First-principles data

CdCu2O4Sn (C2/m), -3.6% equibiaxial strain in (100) | SevenNet-0+D3(BJ) (machine-learned potential) | volume 13.5 Å3/atom
ilmenite CoO3Ti, +3% equibiaxial strain in (10-10) | MACE-MPA-0 (machine-learned potential) | E_strained − E_unstrained 16.04 meV atom⁻¹ | mean in-plane stress (negative in compression) 7.981 GPa